Computed values

Q: What does PBEsol give for LiGaSn (space group Fmmm)?
A: The mean atomic volume is 21.1 Å³/atom.

Task: estimate the PBEsol result for CsRbOsO4 (space group I-4) (remark: without LO-TO splitting).
Answer: highest optical phonon frequency at Γ 883 cm^-1

Q: What does r²SCAN give for KAuBr2 (space group P63/mmc) (remark: doubtful)?
A: The reciprocal of the direction-averaged inverse hole effective mass is 1.807 m_e.

Task: estimate the HSE06 result for Sr2MoO5 (space group C2) (under 6 GPa) (remark: without LO-TO splitting).
Answer: highest optical phonon frequency at Γ 864 cm^-1

Q: What does HISS give for TiCoSi (space group P-62m)?
A: The minimum optical phonon frequency ω_min at the Γ point (imaginary modes negative) is 81.82 cm^-1.

Task: estimate the HSE06 result for MgMo2Si2 (space group P4/mbm).
Answer: density of states N(E) averaged over approximately EF ± 0.2 eV 0.059 states/eV per atom

Task: estimate the r²SCAN result for ScAlN2 (space group P3m1) (-2.25% strain along the [11-20] axis, no transverse cell relaxation).
Answer: strain-induced change in total energy 5.850 meV atom⁻¹ and axial stress under uniaxial loading (tensile positive) -6.643 GPa

Task: estimate the r²SCAN result for GaNbO4 (space group I-4) (remark: doubtful).
Answer: conduction-band effective mass 0.81 m_e

Task: estimate the MS-B86bl result for PbSn5S6 (space group C2/m) (remark: doubtful: it includes the strain energy of another functional's geometry).
Answer: ΔEf -0.30 eV per atom

Task: estimate the mTASK result for tetragonal H4NBr (+1.5% strain along the [100] axis, no transverse cell relaxation).
Answer: computed minimum direct energy gap 8.250 eV

Q: What does OFR2 give for LiLuNiSn (space group F-43m) ((001) biaxial strain, ε = +2%)?
A: The mean atomic volume is 16.7 Å³/atom.

Q: What does MGGAC give for BeZn3Se4 (space group Pm)?
A: The computed minimum direct energy gap is 3.255 eV.